First-principles data

TiTa5Nb6 (space group Immm); DFT-r2SCAN; cell volume per atom 18 Å³ per atom
C16H24Br2O8 (space group P-1); DFT-HSE06; theoretical band gap 4.2 eV
TiMo4Cr (space group C2/m); DFT-r2SCAN (remark: metallic, and in good metals electrons carry most of the heat); bulk modulus divided by modulus of rigidity 2.18; speed of sound (longitudinal) 6.11 km/s; S-wave velocity VS 3.26 km/s; average elastic wave velocity vm 3.64 km/s; Debye temperature TD 440 K; glass limit of κ_lat 1.2 W/m·K
Mg2Ta2VO8 (space group C2/c); r2SCAN+U; shear modulus μ 69.9 GPa; elastic modulus 182 GPa; Poisson's ratio (μ) 0.30; theoretical density 6.70 g/cm^3; hydrostatic bulk modulus 152 GPa; Ranganathan–Ostoja-Starzewski anisotropy index 0.26
Fe2OF3 (space group Pmn21); r2SCAN+U shifted to the HSE06 gap; refractive index in the long-wavelength limit 1.82; high-frequency dielectric constant ε∞ 3.33; real part of the complex refractive index at 589 nm 1.86; double refraction at long wavelengths 0.207; birefringence Δn at 589 nm 0.289; direct absorption onset at α = 1 μm⁻¹ 1.70 eV
Mg2Bi (space group I4/mmm); DFT-r2SCAN; 450 nm reflectance 57 %; 550 nm reflectance 54 %; 633 nm reflectance 57 %; 650 nm reflectance 57 %
Hf2FeNi9 (space group P4/mmm); DFT-r2SCAN; ħω_p 2.49 eV; RMS Fermi velocity 3.09 ×10⁵ m/s; product of resistivity and mean free path 34.9 ×10⁻¹⁶ Ω m²; ωp,min 2.24 eV; Drude plasma energy (maximum over directions) 2.61 eV; ρ0λ along the best axis 29.7 ×10⁻¹⁶ Ω m²
C10H4CuN5O2 (space group P-1); r2SCAN+rVV10; number of electrons in occupied 3d states per Cu atom 9.6; occupied Cu 3d band centre relative to the VBM -1.07 eV; number of electrons in occupied 2p states per C atom 2.3; occupied C 2p band centre relative to the VBM -6.25 eV; number of electrons in occupied 2p states per O atom 4.6; occupied O 2p band centre relative to the VBM -4.64 eV